With transition-state theory on rev-vdW-DF2//r2SCAN+rVV10, we obtain for the reaction O-H* + MoCl5 → O-MoCl4* + HCl at a full inhibitor layer of phenylphosphonic acid (bound by PhPO3H2 + OH* → PC6H6O3* + H2O; 3.4 per nm²), less one molecule per cell, on amorphous SiO2 film surface with an areal OH density of 4.1/nm² (lateral cell area 1.45 nm², under 10 Pa of gas) (remark: not checked against measurements; from a constrained structure, not a true saddle; one patch of a glass that a learned potential made; the slab has a lower form; with estimated vibrations) a log10 of the net rate per site in s⁻¹, ignoring competing reactions (250 °C) of -9.6, a log10 of the net rate per site in s⁻¹, ignoring competing reactions (400 °C) of -6.5 and a log10 of the net rate per site in s⁻¹, ignoring competing reactions (550 °C) of -5.4.
With transition-state theory on rev-vdW-DF2//r2SCAN+rVV10, we obtain for the reaction N-H* + WF6 → N-WF5* + HF on amorphous Si3N4 film surface with NH2 and NH site densities of 4.3 and 4.3 nm⁻², respectively (lateral cell area 1.16 nm², under 10 Pa of gas) (remark: this method missed its lab check on sticking probabilities; its edge-sharing tetrahedra may be unusually reactive; one patch of a glass that a learned potential made; the adsorbed molecule has a nearly broken bond; the saddle may be that of another motion; the slab has a lower form) a log10 of the net rate per site in s⁻¹, ignoring competing reactions (150 °C) of 3.8, a log10 of the net rate per site in s⁻¹, ignoring competing reactions (250 °C) of 3.4, a log10 of the net rate per site in s⁻¹, ignoring competing reactions (350 °C) of 3.0 and a log10 of the net rate per site in s⁻¹, ignoring competing reactions (450 °C) of 2.8.
With transition-state theory on r2SCAN+rVV10, we obtain for the reaction Ru(chd)(CO)3 → Ru(chd)(CO)3* (between the inhibitors; Ru(chd)(CO)3 = tricarbonyl(1,3-cyclohexadiene)ruthenium) at a full inhibitor layer of trimethoxy(propyl)silane (bound by Si(nPr)(OMe)3 → SiC6H15O3* + ½ H2; 1.9 per nm²) on pristine Ru(0001) (lateral cell area 1.57 nm², under 10 Pa of gas) (remark: not checked against measurements; from a constrained structure, not a true saddle; the inhibitors move aside, over an unknown barrier; the top may be a constrained point on the way into the layer; with estimated vibrations) a log10 of the net rate per site in s⁻¹, ignoring competing reactions (150 °C) of -10.4, a log10 of the net rate per site in s⁻¹, ignoring competing reactions (250 °C) of -8.8 and a log10 of the net rate per site in s⁻¹, ignoring competing reactions (350 °C) of -7.7.